Simulation summary

* CoRh<sub>5</sub> in P-3m1, under biaxial strain of +0.5% in the (0001) plane: MACE-MPA-0 (machine-learned potential) volume 13.9 Å³ per atom
* Sc<sub>6</sub>C in P-31m: PET-OMAD-S (machine-learned potential) volume 21.5 Å³ per atom